Simulation summary

Q: What does r²SCAN+rVV10 give for initially bare anatase TiO2(001), after replacing 7.0 O per nm² by 2 F each (1.28 nm² cell) (remark: the starting surface has a lower form)?
A: The average Bader charge, before surface modification, on surface Ti atoms that receive 1 added F is 2.37 e, the ⟨q$_{Bader}$⟩ after modification, surface Ti coordinated by 1 added F is 2.37 e, the mean Ti–O back-bond length before modification, for back bonds that stay intact, surface Ti bonded to 1 of the added F is 1.949 angstrom and the d$_{bb}$(Ti–O), mean over intact back bonds, after modification, surface Ti bonded to 1 added F is 1.920 angstrom.